Ru3PtAl4 (R-3m) by r2SCAN+SOC -> density of states within about 0.2 eV of the Fermi level 0.317 states/eV per atom
La2Zn6Ge3 (P-62m), (10-10) surface, 19.7 Å film by r2SCAN+SOC -> density of states within about 0.2 eV of the Fermi level 0.239 states/eV per atom
Al3Ni3PtCo (P4mm) by r2SCAN+rVV10 -> density of states within about 0.2 eV of the Fermi level 0.537 states/eV per atom
MgScHf (P4/nmm) by r2SCAN+SOC -> density of states within about 0.2 eV of the Fermi level 0.834 states/eV per atom
(1 0 1) VRb2Cl4Br2 surface (I4/mmm), 11.5 Å film by DFT (PBEsol) -> density of states within about 0.2 eV of the Fermi level 0.768 states/eV per atom, spin polarisation near the Fermi level 100 %, largest spin moment on one atom 0.973 μB
Mg2PdBi (P4/mmm) by r2SCAN+SOC -> density of states within about 0.2 eV of the Fermi level 0.403 states/eV per atom
(1 1 0) AlCuAg2 surface (P4mm), 8.5 Å film by HSE06 hybrid DFT (remark: doubtful) -> density of states within about 0.2 eV of the Fermi level 0.307 states/eV per atom
(1 1 0) Zn5Cu4Ag surface (P4/mmm), 8.1 Å film by r2SCAN meta-GGA (remark: doubtful) -> density of states within about 0.2 eV of the Fermi level 0.259 states/eV per atom